Simulation summary

r²SCAN+rVV10 run on α-quartz SiO2(0001) with 9.7 geminal silanols per nm², band of the antisymmetric Hf-Cl stretch of Cl bonded to Hf (2 modes per cell) at the reacting site after the step O-H* + HfCl4 → O-HfCl3* + HCl, 1.4 nm² cell (remark: such values missed their lab check in r2SCAN+rVV10; the product may have lower forms; less sure, as it couples to atoms that were held) finished: min. harmonic freq. in the band = 342 1/cm, max. harmonic freq. in the band = 373 1/cm, ν̃_harm (E ⊥ surface) = 350 1/cm, harmonic IR band position for light polarized parallel to the surface = 370 1/cm
HSE06 (relaxed in HSE06) run on H at an interstitial site in amorphous In-Ga oxide (In:Ga = 1:2 at. ratio), sample #6 (180 atoms), Fermi level at the CBM, relative to ½H₂ (remark: a learned potential made the glass; the activation energy is too high, to judge by measurements) finished: sum of the lowest formation energy and the long-range migration barrier, charge +1 = 0.47 eV
DD-RSH-CAM + a hydrogenic model with r²SCAN's band mass run on alpha-tin monoxide in P4/nmm, No. 129, nitrogen interstitial defect (remark: an unsure finite-size correction; a lower state may be missing; the host's gap may be too wide; this method missed its lab check) finished: (0/-1) CTL below the CBM = 0.45 eV
PBEsol run on Si(100)-2×1 saturated with one OH and one H per dimer (OH groups aligned on one side of the row), band of the C-C stretch of CH3 bonded to C (mixed with the N-C stretch of CH2 bonded to C and N; the lower in wavenumber of 2 such; one mode per cell) at the reacting site after the step O-H* + Hf(NEtMe)4 → O-Hf(NEtMe)3* + HNEtMe, cell area 1.2 nm² (remark: the product may have lower forms) finished: wave number (harmonic) = 875 1/cm
r2SCAN run on TaB2 in P6/mmm, Rh migration by the vacancy mechanism, on Ta's site, paired with a vacancy of Ta (remark: not checked against measurements; the ideal crystal is unstable in this method) finished: solute–vacancy binding energy (positive = attractive) = -0.03 eV
r²SCAN+rVV10 run on α-AlF3(01-12) at its sixfold site, reaction Al(SCH3)* + F* + CH3SH(g) → Al(SCH3)2* + HF(g) at a top Al atom (originally bonded to 6 F), 1.92 nm² cell (remark: not checked against measurements) finished: reaction energy of the ligand's uptake = 0.72 eV
optB86b-vdW on r²SCAN geometries run on orthorhombic RhSi (rhodium silicide) in Pnma, No. 62, tungsten diffusion via vacancies, Rh sublattice, paired with V_Rh, lattice parameters b < a < c (remark: not checked against measurements; an upper bound; activation energies built on it missed their lab check) finished: migration energy along [010] = 2.65 eV, upper limit of the migration energy within the (001) plane = 2.84 eV, Em (3D), upper bound = 3.36 eV, E_saddle,max (solute hops) − E_min (solute–vacancy pair) = 2.35 eV
G0W0@ωB97X-D3(BJ)//ωB97X-D3(BJ) run on gaseous Si(OMe)3(StBu), name: (tert-butanethiolato)trimethoxysilane (remark: not checked against measurements) finished: BE of occupied level 20 (levels counted from the highest, degeneracies grouped) = 22.3 eV, BE of occupied level 21 (levels counted from the highest, degeneracies grouped) = 22.3 eV, BE of occupied level 22 (levels counted from the highest, degeneracies grouped) = 22.4 eV, BE of occupied level 23 (levels counted from the highest, degeneracies grouped) = 25.8 eV, BE of occupied level 24 (levels counted from the highest, degeneracies grouped) = 30.9 eV, BE of occupied level 25 (levels counted from the highest, degeneracies grouped) = 31.7 eV